Relaxed structures from a DFT study of PH3 adsorbed on graphite(0001)

They can include metastable forms and reference structures, such as a clean host or a free molecule. Learned potentials proposed many of the starting structures, and made any amorphous part.

A slab (C150H3P), relaxed in r2SCAN+rVV10 with the first 100 atoms held:
154
Lattice="12.2736 0 0 -6.1368 10.6293 0 0 0 24" pbc="T T F"
C 0 0 5
C 2.455 0 5
C 4.909 0 5
C 7.364 0 5
C 9.819 0 5
C 0 1.417 5
C 2.455 1.417 5
C 4.909 1.417 5
C 7.364 1.417 5
C 9.819 1.417 5
C -1.227 2.126 5
C 1.227 2.126 5
C 3.682 2.126 5
C 6.137 2.126 5
C 8.591 2.126 5
C -1.227 3.543 5
C 1.227 3.543 5
C 3.682 3.543 5
C 6.137 3.543 5
C 8.591 3.543 5
C -2.455 4.252 5
C 0 4.252 5
C 2.455 4.252 5
C 4.909 4.252 5
C 7.364 4.252 5
C -2.455 5.669 5
C 0 5.669 5
C 2.455 5.669 5
C 4.909 5.669 5
C 7.364 5.669 5
C -3.682 6.378 5
C -1.227 6.378 5
C 1.227 6.378 5
C 3.682 6.378 5
C 6.137 6.378 5
C -3.682 7.795 5
C -1.227 7.795 5
C 1.227 7.795 5
C 3.682 7.795 5
C 6.137 7.795 5
C -4.909 8.503 5
C -2.455 8.503 5
C 0 8.503 5
C 2.455 8.503 5
C 4.909 8.503 5
C -4.909 9.921 5
C -2.455 9.921 5
C 0 9.921 5
C 2.455 9.921 5
C 4.909 9.921 5
C 0 0 8.342
C 2.455 0 8.342
C 4.909 0 8.342
C 7.364 0 8.342
C 9.819 0 8.342
C 1.227 0.709 8.342
C 3.682 0.709 8.342
C 6.137 0.709 8.342
C 8.591 0.709 8.342
C 11.046 0.709 8.342
C -1.227 2.126 8.342
C 1.227 2.126 8.342
C 3.682 2.126 8.342
C 6.137 2.126 8.342
C 8.591 2.126 8.342
C 0 2.834 8.342
C 2.455 2.834 8.342
C 4.909 2.834 8.342
C 7.364 2.834 8.342
C 9.819 2.834 8.342
C -2.455 4.252 8.342
C 0 4.252 8.342
C 2.455 4.252 8.342
C 4.909 4.252 8.342
C 7.364 4.252 8.342
C -1.227 4.96 8.342
C 1.227 4.96 8.342
C 3.682 4.96 8.342
C 6.137 4.96 8.342
C 8.591 4.96 8.342
C -3.682 6.378 8.342
C -1.227 6.378 8.342
C 1.227 6.378 8.342
C 3.682 6.378 8.342
C 6.137 6.378 8.342
C -2.455 7.086 8.342
C 0 7.086 8.342
C 2.455 7.086 8.342
C 4.909 7.086 8.342
C 7.364 7.086 8.342
C -4.909 8.503 8.342
C -2.455 8.503 8.342
C 0 8.503 8.342
C 2.455 8.503 8.342
C 4.909 8.503 8.342
C -3.682 9.212 8.342
C -1.227 9.212 8.342
C 1.227 9.212 8.342
C 3.682 9.212 8.342
C 6.137 9.212 8.342
C 0.172 1.374 11.689
C 2.626 1.373 11.699
C 5.081 1.373 11.704
C 7.536 1.374 11.704
C 9.991 1.373 11.698
C -1.056 2.082 11.696
C 1.399 2.082 11.697
C 3.853 2.082 11.703
C 6.308 2.082 11.704
C 8.763 2.082 11.703
C -1.056 3.499 11.702
C 1.399 3.499 11.702
C 3.853 3.499 11.704
C 6.308 3.499 11.705
C 8.763 3.499 11.704
C -2.283 4.208 11.704
C 0.172 4.208 11.702
C 2.626 4.208 11.704
C 5.081 4.208 11.705
C 7.536 4.208 11.705
C -2.283 5.625 11.704
C 0.171 5.625 11.704
C 2.626 5.625 11.704
C 5.081 5.625 11.704
C 7.536 5.625 11.704
C -3.511 6.334 11.704
C -1.056 6.334 11.704
C 1.399 6.334 11.704
C 3.853 6.334 11.703
C 6.308 6.334 11.703
C -3.511 7.751 11.701
C -1.056 7.751 11.704
C 1.399 7.751 11.704
C 3.853 7.751 11.7
C 6.308 7.751 11.697
C -4.738 8.46 11.695
C -2.283 8.46 11.702
C 0.171 8.46 11.704
C 2.626 8.46 11.701
C 5.081 8.46 11.694
C -4.738 9.877 11.688
C -2.284 9.877 11.701
C 0.171 9.877 11.704
C 2.626 9.877 11.7
C 5.081 9.877 11.687
C -5.965 10.586 11.682
C -3.511 10.586 11.696
C -1.056 10.586 11.704
C 1.399 10.586 11.703
C 3.854 10.585 11.694
H 11.314 0.428 14.598
H 6.177 9.256 14.58
P -5.847 10.568 15.063
H 5.919 10.273 16.355

A slab (C150H3P), relaxed in r2SCAN+rVV10 with the first 100 atoms held:
154
Lattice="12.2736 0 0 -6.1368 10.6293 0 0 0 24" pbc="T T F"
C 0 0 5
C 2.455 0 5
C 4.909 0 5
C 7.364 0 5
C 9.819 0 5
C 0 1.417 5
C 2.455 1.417 5
C 4.909 1.417 5
C 7.364 1.417 5
C 9.819 1.417 5
C -1.227 2.126 5
C 1.227 2.126 5
C 3.682 2.126 5
C 6.137 2.126 5
C 8.591 2.126 5
C -1.227 3.543 5
C 1.227 3.543 5
C 3.682 3.543 5
C 6.137 3.543 5
C 8.591 3.543 5
C -2.455 4.252 5
C 0 4.252 5
C 2.455 4.252 5
C 4.909 4.252 5
C 7.364 4.252 5
C -2.455 5.669 5
C 0 5.669 5
C 2.455 5.669 5
C 4.909 5.669 5
C 7.364 5.669 5
C -3.682 6.378 5
C -1.227 6.378 5
C 1.227 6.378 5
C 3.682 6.378 5
C 6.137 6.378 5
C -3.682 7.795 5
C -1.227 7.795 5
C 1.227 7.795 5
C 3.682 7.795 5
C 6.137 7.795 5
C -4.909 8.503 5
C -2.455 8.503 5
C 0 8.503 5
C 2.455 8.503 5
C 4.909 8.503 5
C -4.909 9.921 5
C -2.455 9.921 5
C 0 9.921 5
C 2.455 9.921 5
C 4.909 9.921 5
C 0 0 8.342
C 2.455 0 8.342
C 4.909 0 8.342
C 7.364 0 8.342
C 9.819 0 8.342
C 1.227 0.709 8.342
C 3.682 0.709 8.342
C 6.137 0.709 8.342
C 8.591 0.709 8.342
C 11.046 0.709 8.342
C -1.227 2.126 8.342
C 1.227 2.126 8.342
C 3.682 2.126 8.342
C 6.137 2.126 8.342
C 8.591 2.126 8.342
C 0 2.834 8.342
C 2.455 2.834 8.342
C 4.909 2.834 8.342
C 7.364 2.834 8.342
C 9.819 2.834 8.342
C -2.455 4.252 8.342
C 0 4.252 8.342
C 2.455 4.252 8.342
C 4.909 4.252 8.342
C 7.364 4.252 8.342
C -1.227 4.96 8.342
C 1.227 4.96 8.342
C 3.682 4.96 8.342
C 6.137 4.96 8.342
C 8.591 4.96 8.342
C -3.682 6.378 8.342
C -1.227 6.378 8.342
C 1.227 6.378 8.342
C 3.682 6.378 8.342
C 6.137 6.378 8.342
C -2.455 7.086 8.342
C 0 7.086 8.342
C 2.455 7.086 8.342
C 4.909 7.086 8.342
C 7.364 7.086 8.342
C -4.909 8.503 8.342
C -2.455 8.503 8.342
C 0 8.503 8.342
C 2.455 8.503 8.342
C 4.909 8.503 8.342
C -3.682 9.212 8.342
C -1.227 9.212 8.342
C 1.227 9.212 8.342
C 3.682 9.212 8.342
C 6.137 9.212 8.342
C 9.909 1.355 11.647
C 0.09 1.355 11.666
C 2.545 1.355 11.678
C 5 1.355 11.677
C 7.455 1.355 11.664
C -1.138 2.063 11.655
C 1.317 2.063 11.673
C 3.772 2.063 11.678
C 6.227 2.064 11.672
C 8.682 2.063 11.653
C -1.137 3.481 11.665
C 1.318 3.481 11.675
C 3.772 3.481 11.678
C 6.227 3.481 11.674
C 8.682 3.481 11.664
C -2.365 4.189 11.668
C 0.09 4.189 11.673
C 2.545 4.189 11.678
C 5 4.189 11.678
C 7.454 4.189 11.672
C -2.364 5.607 11.676
C 0.09 5.607 11.677
C 2.545 5.607 11.678
C 5 5.607 11.678
C 7.454 5.607 11.677
C -3.592 6.315 11.678
C -1.137 6.315 11.678
C 1.318 6.315 11.678
C 3.772 6.315 11.678
C 6.227 6.315 11.678
C -3.592 7.733 11.679
C -1.137 7.733 11.679
C 1.318 7.732 11.677
C 3.772 7.733 11.675
C 6.227 7.733 11.678
C -4.819 8.441 11.678
C -2.364 8.441 11.679
C 0.09 8.441 11.678
C 2.545 8.441 11.673
C 5 8.441 11.674
C -4.819 9.858 11.676
C -2.365 9.858 11.679
C 0.09 9.858 11.676
C 2.545 9.859 11.665
C 4.999 9.859 11.666
C -6.047 10.567 11.669
C -3.592 10.567 11.678
C -1.137 10.567 11.677
C 1.318 10.567 11.668
C 3.772 10.568 11.655
H 8.837 0.81 14.55
H 9.884 2.577 14.546
H 10.89 0.788 14.585
P 9.857 1.402 15.343

A slab (C150H3P), relaxed in r2SCAN+rVV10 with the first 100 atoms held:
154
Lattice="12.2736 0 0 -6.1368 10.6293 0 0 0 24" pbc="T T F"
C 0 0 5
C 2.455 0 5
C 4.909 0 5
C 7.364 0 5
C 9.819 0 5
C 0 1.417 5
C 2.455 1.417 5
C 4.909 1.417 5
C 7.364 1.417 5
C 9.819 1.417 5
C -1.227 2.126 5
C 1.227 2.126 5
C 3.682 2.126 5
C 6.137 2.126 5
C 8.591 2.126 5
C -1.227 3.543 5
C 1.227 3.543 5
C 3.682 3.543 5
C 6.137 3.543 5
C 8.591 3.543 5
C -2.455 4.252 5
C 0 4.252 5
C 2.455 4.252 5
C 4.909 4.252 5
C 7.364 4.252 5
C -2.455 5.669 5
C 0 5.669 5
C 2.455 5.669 5
C 4.909 5.669 5
C 7.364 5.669 5
C -3.682 6.378 5
C -1.227 6.378 5
C 1.227 6.378 5
C 3.682 6.378 5
C 6.137 6.378 5
C -3.682 7.795 5
C -1.227 7.795 5
C 1.227 7.795 5
C 3.682 7.795 5
C 6.137 7.795 5
C -4.909 8.503 5
C -2.455 8.503 5
C 0 8.503 5
C 2.455 8.503 5
C 4.909 8.503 5
C -4.909 9.921 5
C -2.455 9.921 5
C 0 9.921 5
C 2.455 9.921 5
C 4.909 9.921 5
C 0 0 8.342
C 2.455 0 8.342
C 4.909 0 8.342
C 7.364 0 8.342
C 9.819 0 8.342
C 1.227 0.709 8.342
C 3.682 0.709 8.342
C 6.137 0.709 8.342
C 8.591 0.709 8.342
C 11.046 0.709 8.342
C -1.227 2.126 8.342
C 1.227 2.126 8.342
C 3.682 2.126 8.342
C 6.137 2.126 8.342
C 8.591 2.126 8.342
C 0 2.834 8.342
C 2.455 2.834 8.342
C 4.909 2.834 8.342
C 7.364 2.834 8.342
C 9.819 2.834 8.342
C -2.455 4.252 8.342
C 0 4.252 8.342
C 2.455 4.252 8.342
C 4.909 4.252 8.342
C 7.364 4.252 8.342
C -1.227 4.96 8.342
C 1.227 4.96 8.342
C 3.682 4.96 8.342
C 6.137 4.96 8.342
C 8.591 4.96 8.342
C -3.682 6.378 8.342
C -1.227 6.378 8.342
C 1.227 6.378 8.342
C 3.682 6.378 8.342
C 6.137 6.378 8.342
C -2.455 7.086 8.342
C 0 7.086 8.342
C 2.455 7.086 8.342
C 4.909 7.086 8.342
C 7.364 7.086 8.342
C -4.909 8.503 8.342
C -2.455 8.503 8.342
C 0 8.503 8.342
C 2.455 8.503 8.342
C 4.909 8.503 8.342
C -3.682 9.212 8.342
C -1.227 9.212 8.342
C 1.227 9.212 8.342
C 3.682 9.212 8.342
C 6.137 9.212 8.342
C 0.083 1.382 11.675
C 2.538 1.382 11.669
C 4.993 1.383 11.656
C 7.447 1.382 11.662
C 9.902 1.382 11.674
C -1.144 2.091 11.675
C 1.311 2.091 11.673
C 3.765 2.091 11.661
C 6.22 2.091 11.653
C 8.675 2.091 11.669
C -1.144 3.508 11.675
C 1.311 3.508 11.674
C 3.765 3.508 11.665
C 6.22 3.508 11.658
C 8.675 3.508 11.671
C -2.371 4.217 11.674
C 0.083 4.217 11.676
C 2.538 4.217 11.671
C 4.993 4.216 11.663
C 7.447 4.216 11.666
C -2.371 5.634 11.675
C 0.083 5.634 11.676
C 2.538 5.634 11.674
C 4.993 5.634 11.671
C 7.447 5.634 11.672
C -3.599 6.343 11.675
C -1.144 6.343 11.676
C 1.311 6.342 11.676
C 3.765 6.342 11.674
C 6.22 6.342 11.673
C -3.599 7.76 11.676
C -1.144 7.76 11.675
C 1.311 7.76 11.676
C 3.765 7.76 11.676
C 6.22 7.76 11.675
C -4.826 8.468 11.675
C -2.371 8.468 11.675
C 0.083 8.468 11.675
C 2.538 8.468 11.675
C 4.993 8.468 11.676
C -4.826 9.886 11.674
C -2.372 9.886 11.671
C 0.083 9.886 11.671
C 2.538 9.886 11.674
C 4.993 9.886 11.675
C -6.054 10.594 11.675
C -3.599 10.594 11.671
C -1.144 10.595 11.665
C 1.311 10.594 11.669
C 3.765 10.594 11.674
H 4.71 2.754 14.455
H 6.132 1.275 14.6
H 6.664 3.245 14.864
P 5.691 2.36 15.404

A slab (C150H3P), relaxed in r2SCAN+rVV10 with the first 100 atoms held:
154
Lattice="12.2736 0 0 -6.1368 10.6293 0 0 0 24" pbc="T T F"
C 0 0 5
C 2.455 0 5
C 4.909 0 5
C 7.364 0 5
C 9.819 0 5
C 0 1.417 5
C 2.455 1.417 5
C 4.909 1.417 5
C 7.364 1.417 5
C 9.819 1.417 5
C -1.227 2.126 5
C 1.227 2.126 5
C 3.682 2.126 5
C 6.137 2.126 5
C 8.591 2.126 5
C -1.227 3.543 5
C 1.227 3.543 5
C 3.682 3.543 5
C 6.137 3.543 5
C 8.591 3.543 5
C -2.455 4.252 5
C 0 4.252 5
C 2.455 4.252 5
C 4.909 4.252 5
C 7.364 4.252 5
C -2.455 5.669 5
C 0 5.669 5
C 2.455 5.669 5
C 4.909 5.669 5
C 7.364 5.669 5
C -3.682 6.378 5
C -1.227 6.378 5
C 1.227 6.378 5
C 3.682 6.378 5
C 6.137 6.378 5
C -3.682 7.795 5
C -1.227 7.795 5
C 1.227 7.795 5
C 3.682 7.795 5
C 6.137 7.795 5
C -4.909 8.503 5
C -2.455 8.503 5
C 0 8.503 5
C 2.455 8.503 5
C 4.909 8.503 5
C -4.909 9.921 5
C -2.455 9.921 5
C 0 9.921 5
C 2.455 9.921 5
C 4.909 9.921 5
C 0 0 8.342
C 2.455 0 8.342
C 4.909 0 8.342
C 7.364 0 8.342
C 9.819 0 8.342
C 1.227 0.709 8.342
C 3.682 0.709 8.342
C 6.137 0.709 8.342
C 8.591 0.709 8.342
C 11.046 0.709 8.342
C -1.227 2.126 8.342
C 1.227 2.126 8.342
C 3.682 2.126 8.342
C 6.137 2.126 8.342
C 8.591 2.126 8.342
C 0 2.834 8.342
C 2.455 2.834 8.342
C 4.909 2.834 8.342
C 7.364 2.834 8.342
C 9.819 2.834 8.342
C -2.455 4.252 8.342
C 0 4.252 8.342
C 2.455 4.252 8.342
C 4.909 4.252 8.342
C 7.364 4.252 8.342
C -1.227 4.96 8.342
C 1.227 4.96 8.342
C 3.682 4.96 8.342
C 6.137 4.96 8.342
C 8.591 4.96 8.342
C -3.682 6.378 8.342
C -1.227 6.378 8.342
C 1.227 6.378 8.342
C 3.682 6.378 8.342
C 6.137 6.378 8.342
C -2.455 7.086 8.342
C 0 7.086 8.342
C 2.455 7.086 8.342
C 4.909 7.086 8.342
C 7.364 7.086 8.342
C -4.909 8.503 8.342
C -2.455 8.503 8.342
C 0 8.503 8.342
C 2.455 8.503 8.342
C 4.909 8.503 8.342
C -3.682 9.212 8.342
C -1.227 9.212 8.342
C 1.227 9.212 8.342
C 3.682 9.212 8.342
C 6.137 9.212 8.342
C 0.117 1.391 11.673
C 2.571 1.39 11.661
C 5.027 1.39 11.655
C 7.481 1.39 11.669
C 9.936 1.391 11.676
C -1.111 2.099 11.676
C 1.344 2.099 11.67
C 3.799 2.099 11.661
C 6.254 2.099 11.664
C 8.708 2.099 11.674
C -1.111 3.516 11.676
C 1.344 3.516 11.674
C 3.799 3.516 11.67
C 6.254 3.516 11.671
C 8.708 3.516 11.675
C -2.338 4.225 11.676
C 0.117 4.225 11.676
C 2.572 4.225 11.674
C 5.026 4.225 11.672
C 7.481 4.225 11.675
C -2.338 5.642 11.675
C 0.117 5.642 11.676
C 2.572 5.642 11.676
C 5.026 5.642 11.676
C 7.481 5.642 11.676
C -3.565 6.351 11.675
C -1.11 6.351 11.674
C 1.344 6.351 11.676
C 3.799 6.351 11.676
C 6.254 6.351 11.676
C -3.565 7.768 11.671
C -1.11 7.768 11.669
C 1.344 7.768 11.674
C 3.799 7.768 11.676
C 6.254 7.768 11.676
C -4.793 8.476 11.672
C -2.338 8.476 11.665
C 0.117 8.477 11.668
C 2.572 8.477 11.675
C 5.026 8.477 11.676
C -4.793 9.894 11.668
C -2.337 9.894 11.655
C 0.117 9.894 11.662
C 2.571 9.894 11.674
C 5.026 9.894 11.676
C -6.02 10.602 11.673
C -3.565 10.602 11.659
C -1.11 10.602 11.652
C 1.344 10.602 11.669
C 3.799 10.602 11.676
H 3.57 0.527 14.4
P 4.725 0.902 15.134
H 4.261 2.23 15.324
H 4.174 0.46 16.366
